DFT results

According to r²SCAN, the (100) surface of SrAu2SiSe4 (I222) (9.8 Å film) has a conduction band minimum below the vacuum level of 3.41 eV. According to r2SCAN+SOC, a neutral Sr vacancy (next to 6 Cu, 1 Ga and 6 Sr) in Sr4Cu3Ga (Pmm2) (32-atom cell, from the pure elements) (remark: doubtful: it includes the strain energy of another functional's geometry) has a ΔEf of 1.60 eV. According to optB86b-vdW, In incorporated on the Ge sublattice (InGe) (site 1 of 3) in monoclinic GeSiCSn (Cm) (sublattice concentration 1/6) has an average DOS within approximately ±0.4 eV of the Fermi level of 0.129 states/eV per atom. At the GAM level, a neutral C vacancy (VC) in hexagonal Cr₄AuGaC₂ (P6̄m2) (32-atom supercell) shows an average DOS within approximately ±0.4 eV of the Fermi level of 0.882 states/eV per atom. According to SCAN+rVV10, CaY3Ni8 (Cm) has an average DOS within approximately ±0.4 eV of the Fermi level of 0.763 states/eV per atom. At the r²SCAN level, CeRh2B2C (I4/mmm) shows an E_form of -0.71 eV atom⁻¹. At the r²SCAN level, Al substituting for Pt in Ca3Pt2Ga4 (C2/m) (1 in 6) shows a lattice parameter a of 10.88 Å, a unit cell dimension b of 4.294 Å, a length of lattice vector c of 8.787 Å, a ⟨d⟩ from the doped site to its 4 NNs of 2.628 Å and a relative change in volume per atom of 0.799 %. At the HISS level, cubic TiNb₂Mo(110) (Fm3̄m) (film thickness 6.8 Å) shows an average DOS within approximately ±0.2 eV of the Fermi level of 0.960 states/eV per atom.